| Formula | Space group | System | Method | Remark | Result |
|---|---|---|---|---|---|
| orthorhombic copper germanate | - | -1.5% uniaxial deformation along [010] | CHGNet 0.3.0+D3(BJ) (machine-learned potential) | not the ground state | softest optical mode frequency at q = 0 (negative if unstable) 54.92 cm-1 |
| Mg<sub>3</sub>Hg<sub>3</sub>S<sub>4</sub>Te<sub>2</sub> | P3m1, no. 156 | - | GGA-PBEsol | - | softest optical mode frequency at q = 0 (negative if unstable) 15.83 cm-1 |
| Ti<sub>3</sub>Ta<sub>3</sub>C<sub>4</sub>N<sub>2</sub> | P4mm, no. 99 | - | PET-OMAD-S (machine-learned potential) | - | softest optical mode frequency at q = 0 (negative if unstable) 79.52 cm-1 |
| Ti<sub>2</sub>Zn<sub>2</sub>C | R-3m, no. 166 | - | MACE-MPA-0 (machine-learned potential) | - | softest optical mode frequency at q = 0 (negative if unstable) 84.06 cm-1 |
| CuPN2 | I-42d | -0.8% biaxial strain in the (110) plane | r²SCAN+D3(BJ) | - | softest optical mode frequency at q = 0 (negative if unstable) 118.5 cm-1; direction-averaged optical dielectric constant 6.060; isotropically averaged refractive index n(λ → ∞) 2.462 |
| GdPd<sub>2</sub>In | Fm-3m, no. 225 | biaxial ε<sub>∥</sub> = +1%, (001) plane | r²SCAN | - | softest optical mode frequency at q = 0 (negative if unstable) 66.37 cm-1 |
| Ba<sub>2</sub>N<sub>2</sub>Br | C2/c, no. 15 | -2.4% uniaxial deformation along [100] | PET-MAD-S 1.6 (machine-learned potential) | - | softest optical mode frequency at q = 0 (negative if unstable) 66.51 cm-1 |
| Ga<sub>3</sub>AlPAs<sub>3</sub> | Pmm2, no. 25 | biaxial ε<sub>∥</sub> = +1.5%, (001) plane | r²SCAN | - | softest optical mode frequency at q = 0 (negative if unstable) 79.01 cm-1; direction-averaged optical dielectric constant 10.28; isotropically averaged refractive index n(λ → ∞) 3.206 |
| Rh2Ni2AsP | P4mm | - | GGA-PBEsol | - | softest optical mode frequency at q = 0 (negative if unstable) 102.1 cm-1; phonon-limited in-plane resistivity ρ<sub>ab</sub> at 300 K 13.78 μΩ cm; e-ph resistivity at 300 K (I ∥ c) 18.39 μΩ cm; electron-phonon interaction constant lambda 0.136; conduction-electron mean free path at 300 K 20.44 nm |
| GdCuO<sub>2</sub> | P6<sub>3</sub>/mmc, no. 194 | - | GGA-PBEsol | doubtful | softest optical mode frequency at q = 0 (negative if unstable) 28.46 cm-1 |
| Cd5Sn3Se8 | R-3m | +3% biaxial strain in the (0001) plane, other dimensions held | GGA-PBEsol | - | softest optical mode frequency at q = 0 (negative if unstable) 26.79 cm-1 |
| MgHg<sub>2</sub>ZnS<sub>4</sub> | R3m, no. 160 | - | HISS | - | softest optical mode frequency at q = 0 (negative if unstable) 25.72 cm-1 |